{"formula": "ordered KLiMg0.5Zn0.5Te2", "sg": "Cm", "xc": "DFT (r2SCAN)", "formation energy [eV atom⁻¹]": -1.1}
{"formula": "Mo2WB6", "sg": "R-3m", "xc": "PET-MAD-S 1.6 (machine-learned potential)", "formation energy [eV atom⁻¹]": -0.2}
{"formula": "Hf2NiS4", "sg": "Cm", "xc": "hybrid DFT (HSE06)", "formation energy [eV atom⁻¹]": -1.5}
{"formula": "Sr2Bi2O2S3", "sg": "C2/m", "xc": "DFT (r2SCAN)", "formation energy [eV atom⁻¹]": -1.7}
{"formula": "AlGa3Se6", "sg": "Cm", "xc": "r²SCAN+SOC", "formation energy [eV atom⁻¹]": -0.8}
{"formula": "Zr3S5Te", "sg": "P3m1", "xc": "r²SCAN+rVV10", "formation energy [eV atom⁻¹]": -1.7}
{"formula": "thortveitite-type indium germanate", "sg": "C2/m", "xc": "DFT-PBEsol", "formation energy [eV atom⁻¹]": -1.7}
{"formula": "LaRuP", "sg": "P4/nmm", "xc": "GAM", "formation energy [eV atom⁻¹]": -0.8}
{"formula": "Sn2Ge7Si3", "sg": "P3m1", "xc": "SG4", "formation energy [eV atom⁻¹]": 0.1}
{"formula": "PbHg4S4Se", "sg": "R3m", "xc": "DFT-PBEsol", "formation energy [eV atom⁻¹]": -0.2}
{"formula": "ordered NaZnGe0.5Sn0.5", "sg": "P-6m2", "xc": "SCAN+rVV10", "formation energy [eV atom⁻¹]": -0.1}
{"formula": "ordered Cd0.6Mg0.4Te", "sg": "I-4m2", "xc": "DFT-PBEsol", "formation energy [eV atom⁻¹]": -0.6}
{"formula": "Mg4MnSe2Te3", "sg": "Imm2", "xc": "hybrid DFT (HSE06)", "remark": "not the ground state", "formation energy [eV atom⁻¹]": -1.1}
{"formula": "MgAgPdZn", "sg": "F-43m", "xc": "WC", "formation energy [eV atom⁻¹]": -0.4}
{"formula": "Mg6TeS5", "sg": "Cm", "xc": "PBEsol+D3", "formation energy [eV atom⁻¹]": -1.3}
{"formula": "LiBaInSb2", "sg": "I-4m2", "xc": "DFT-PBEsol", "formation energy [eV atom⁻¹]": -0.7}
{"formula": "VNb2Pt", "sg": "P42/mmc", "xc": "hybrid DFT (HSE06)", "remark": "doubtful: it includes the strain energy of another functional's geometry", "formation energy [eV atom⁻¹]": -0.5}
{"formula": "CaC2-type barium peroxide", "xc": "MACE-MPA-0 (machine-learned potential)", "formation energy [eV atom⁻¹]": -2.0, "experiment": "formation enthalpy -636.4 kJ/mol (298 K)"}
{"formula": "Sr2SbSnBi", "sg": "P21/m", "xc": "PET-MAD-S 1.6 (machine-learned potential)", "formation energy [eV atom⁻¹]": -0.8}
{"formula": "TiAlB4", "sg": "P6/mmm", "case": "SL with (m, n) = (1, 1)", "xc": "hybrid DFT (HSE06)", "remark": "doubtful: it includes the strain energy of another functional's geometry", "formation energy [eV atom⁻¹]": -0.5}
{"formula": "Hf2PdSb3", "sg": "P-4m2", "xc": "r²SCAN+SOC", "formation energy [eV atom⁻¹]": -0.5}
{"formula": "β-TaNO", "sg": "P21/c", "xc": "r²SCAN+D3(BJ)-ATM", "remark": "doubtful: it includes the strain energy of another functional's geometry", "formation energy [eV atom⁻¹]": -2.2}
{"formula": "KBeP", "sg": "P-6m2", "xc": "hybrid DFT (HSE06)", "remark": "doubtful: it includes the strain energy of another functional's geometry", "formation energy [eV atom⁻¹]": -0.5}
{"formula": "MnAlIn", "sg": "Imma", "xc": "PET-OMat-S (machine-learned potential)", "remark": "not the ground state", "formation energy [eV atom⁻¹]": 0.0}
{"formula": "Y2Cu3Si", "sg": "R-3m", "xc": "r²SCAN+SOC", "formation energy [eV atom⁻¹]": -0.4}
{"formula": "magnesium silicon nitride", "sg": "R-3m", "xc": "hybrid DFT (HSE06)", "remark": "doubtful", "formation energy [eV atom⁻¹]": -0.2}
{"formula": "Ti2ZnSn", "sg": "I-4m2", "xc": "rSCAN", "remark": "doubtful: it includes the strain energy of another functional's geometry", "formation energy [eV atom⁻¹]": -0.2}
{"formula": "HfTiZnCu", "sg": "P4mm", "xc": "DFT-PBEsol", "formation energy [eV atom⁻¹]": -0.1}
{"formula": "ordered Ge0.75Si0.25O2", "sg": "R-3", "xc": "AM05", "remark": "doubtful: it includes the strain energy of another functional's geometry", "formation energy [eV atom⁻¹]": -1.6}
{"formula": "Mg2AuCu", "sg": "Fm-3m", "xc": "DFT (LDA)", "formation energy [eV atom⁻¹]": -0.4}
{"formula": "ZrTiS2Se2", "sg": "P3m1", "xc": "DFT (LDA)", "formation energy [eV atom⁻¹]": -1.4}
{"formula": "PtSiGe", "sg": "Pmn21", "xc": "DFT (LDA)", "formation energy [eV atom⁻¹]": -0.4}